First-principles data

According to LAK on r2SCAN geometries, an In atom (bonded to 6 O; 3.83 Å from the defect) at an O vacancy with one H 2.8 Å away (charge -1; as H on metal; the missing O was bonded to 2 In and 2 Ga; the metals nearest to the vacant site are In at 1.8 Å, Ga at 1.9 Å, In at 2.2 Å, Ga at 2.5 Å and Ga at 3.6 Å) in amorphous In-Ga oxide (In:Ga = 2:1) (remark: such values missed their lab check, which had only other elements; a learned potential made the glass; metals trap two of the electrons, and in HSE06 such forms are almost never as stable as charge +1; includes a lasting rearrangement of the glass) has a ¹¹⁵In C_Q of -235 MHz. At the LAK on r2SCAN geometries level, an In atom (bonded to 6 O at 2.16 to 2.39 Å) in amorphous In-Zn-O with In:Zn = 5:1 (no defects, quench #4) (remark: such values missed their lab check, which had only other elements; a learned potential made the glass) shows a ¹¹⁵In C_Q of 145 MHz.